DFT results

Task: estimate the PET-OMAD-S (machine-learned potential) result for a 2D form of TiSTe (strained +1% along both in-plane axes).
Answer: energy relative to the unstrained cell 1.603 meV/atom and mean in-plane stress, positive in tension 0.804 N/m

Task: estimate the DFT-PBE result for Zn2SnGeO6 (space group #146) (biaxially strained by +3% in the (0001) plane) (remark: doubtful).
Answer: energy relative to the unstrained cell 21.42 meV/atom

Q: What does DFT (r2SCAN) give for In2AlAs3 (space group #119) (under uniaxial strain of -1% in the [110] direction)?
A: The energy relative to the unstrained cell is 0.496 meV/atom and the uniaxial stress, positive in tension is -0.582 GPa.

Task: estimate the PET-OMAD-S (machine-learned potential) result for Cd7S5Se2 (space group I-4m2) (+2.25% shear strain between [001] and [110]).
Answer: energy relative to the unstrained cell 0.939 meV/atom and shear stress 0.522 GPa